First-principles data

## I4BrCl (P1, #1)
HSE06+D3(BJ) results
hole mass (harmonic mean over directions): 2.011 m_e
shear modulus (Hill average): 4.59 GPa
Young's modulus (Hill average): 11.88 GPa
highest zone-centre vibration of the computed cell: 331.3 cm⁻¹
energy of mixing from I2Br and I2Cl in the P1 structure: 1.327 meV/atom
Poisson's ratio (Hill average): 0.293

## CaZn5O6 (P31m, #157)
r2SCAN results
hole mass (harmonic mean over directions): 0.866 m_e